Computed values

compound; system; functional; avg. bond length (stretching bonds) [Å]; longitudinal interatomic force constant (Cartesian IFC) of the bond [eV/Å²]
α-cristobalite SiO2(101) with 4.9 single silanols per nm²; "band of the antisymmetric Si-C stretch of CH3 bonded to Si (mixed with the motion of the slab's own bonds; rock of CH3 bonded to Si; 2 modes per cell) at the reacting site before the step O-SiMe3* + ZrCl4 → O-ZrCl3* + SiMe3Cl (earlier: SiMe3(NMe2) binds at O-H and loses NMe2 as HNMe2), 1.6 nm² cell"; r2SCAN+rVV10; 1.859; 15.3